A surface Ru atom (bonded to 9 Ru, and to S of the adsorbate; 0.1 Å above the adsorbate-free surface's top heavy atom) beside intact adsorbed SO2 on pristine Ru(0001) (θ = 0.99 nm⁻²) was studied in r²SCAN on r²SCAN+rVV10 geometries, where its Bader charge of Ru (ground state) equals -0.01 e and its Bader charge of Ru (with the core hole, counting its charge) equals -0.30 e.